{"formula": "cubic MnCoIrSi", "sg": "F-43m", "case": "pair: Co Ir", "xc": "a learned potential", "lowest two-atom swap energy from a machine-learned potential (MLIP-relaxed cells, no DFT relaxation) [eV]": 0.21, "ΔE of the lowest-energy other atomic arrangement vs. the reference crystal by machine-learning force field (minimal cells, or any cell if clearly more stable than the reference, MLFF-relaxed and not DFT-relaxed) [meV/atom]": 3}
{"formula": "orthorhombic YScPt2", "sg": "Pmmn", "case": "pair: Sc Y", "xc": "a learned potential", "lowest two-atom swap energy from a machine-learned potential (MLIP-relaxed cells, no DFT relaxation) [eV]": -0.08, "ΔE of the lowest-energy other atomic arrangement vs. the reference crystal by machine-learning force field (minimal cells, or any cell if clearly more stable than the reference, MLFF-relaxed and not DFT-relaxed) [meV/atom]": -22}